{"compound": "LiScAuAl", "space_group": "F-43m", "method": "RPA@r²SCAN", "formation enthalpy [eV per atom]": -0.64}
{"compound": "GeCl4", "space_group": "I-42m", "method": "r²SCAN+D3(BJ)", "formation enthalpy [eV per atom]": -1.14}
{"compound": "BeZnCd4Te6", "space_group": "Cm", "method": "PET-OMAD-S (machine-learned potential)", "formation enthalpy [eV per atom]": -0.37}
{"compound": "GeSiO4", "space_group": "Cc", "method": "HSE06", "remark": "doubtful: it includes the strain energy of another functional's geometry", "formation enthalpy [eV per atom]": -2.29}